Calculated properties

TiAuAg2 in I4/mmm by HISS (remark: doubtful: it relaxed to a cell whose proportions differ from the given one's by over 8%) → total magnetic moment per atom 0.50 μB per atom
Ta3MnRh4 in I4/mmm by r2SCAN meta-GGA → total magnetic moment per atom 0.44 μB per atom
Ag1 Co7 in Fm-3m, No. 225, with the lattice vectors of Co<sub>7</sub>Cu by DFT (PBEsol) → total magnetic moment per atom 1.39 μB per atom
Ba2 Cu1 Ni1 O4 in C2/m, No. 12, -2% biaxial strain parallel to (001) by PBEsol+SOC → total magnetic moment per atom 0.12 μB per atom
Ca1 O6 Os1 Ru1 in P312, No. 149, with the lattice vectors of SrOsRuO<sub>6</sub> by HSE06 hybrid DFT (remark: doubtful) → total magnetic moment per atom 0.00 μB per atom
Cu4 In1 Nb1 in F-43m, No. 216 by PBEsol+SOC (remark: doubtful: a missing or small moment may come from starting with too little spin, or none) → total magnetic moment per atom 0.00 μB per atom
Heusler TiCo<sub>2</sub>Ga, +4.5% biaxial strain parallel to (001) by r2SCAN meta-GGA → total magnetic moment per atom 0.26 μB per atom; vs experiment: unstrained TiCo2Ga (L2_1, Fm-3m): saturation moment per atom 0.2 μB
Co1 Cr1 Ni2 in P4/mmm, No. 123 by r2SCAN+SOC → total magnetic moment per atom 0.98 μB per atom
Co2 Mo1 in Immm, No. 71, +2% biaxial strain parallel to (001) by DFT (PBEsol) → total magnetic moment per atom 0.39 μB per atom
Sc1 Si1 V1 in P4/nmm, No. 129 by r2SCAN meta-GGA → total magnetic moment per atom 0.20 μB per atom
wolframite-type nickel(II) molybdate by r2SCAN meta-GGA (remark: not the ground state) → total magnetic moment per atom 0.33 μB per atom
Gd3 In3 Pd5 Rh1 in Imm2, No. 44 by r2SCAN meta-GGA → total magnetic moment per atom 1.82 μB per atom
Mo1 Te4 V1 in P-6m2, No. 187, uniaxially strained by -4.5% along [1-100] by optB88-vdW → total magnetic moment per atom 0.16 μB per atom
molybdenum(III) fluoride (MoF<sub>3</sub>) in R-3c, No. 167 by PBE0 (remark: not the ground state) → total magnetic moment per atom 0.75 μB per atom
Au3 Fe6 Ir2 Rh1 in C2/m, No. 12 by r2SCAN meta-GGA → total magnetic moment per atom 1.81 μB per atom
Fe2 Mn1 N1 Zn1 in P4/mmm, No. 123, +2% biaxial strain parallel to (110) by HSE06 hybrid DFT → total magnetic moment per atom 1.73 μB per atom
D03 Mn<sub>3</sub>Ga by HSE12s (remark: not the ground state) → total magnetic moment per atom 3.28 μB per atom; vs experiment: Mn3Ga (cubic D0_3, Fm-3m): saturation moment per atom 0.133 μB (film, 300 K, on V-buffered MgO, possible atomic disorder)
C1 Cr1 Fe2 Sn1 in P4/mmm, No. 123, +3% strain along the [001] axis, no transverse cell relaxation by r2SCAN meta-GGA → total magnetic moment per atom 1.40 μB per atom
Al1 Co2 Fe2 in R-3m, No. 166 by HSE06 hybrid DFT → total magnetic moment per atom 1.86 μB per atom
Au2 Ga1 Mn1 in Fm-3m, No. 225, with the lattice vectors of MnCu<sub>2</sub>Ga by r2SCAN meta-GGA → total magnetic moment per atom 0.94 μB per atom
titanium monoaluminide (TiAl) in Fd-3m, No. 227 by DFT (PBEsol) → total magnetic moment per atom 0.57 μB per atom
C5 Cu1 Fe1 N6 O1 in I4mm, No. 107 by HSE06 hybrid DFT → total magnetic moment per atom 0.07 μB per atom
F6 Ir1 Pb1 in R-3, No. 148 by HISS (remark: doubtful: it relaxed to a cell whose proportions differ from the given one's by over 8%) → total magnetic moment per atom 0.12 μB per atom
Au8 Cu1 Mn3 in C2/m, No. 12 by HISS → total magnetic moment per atom 1.14 μB per atom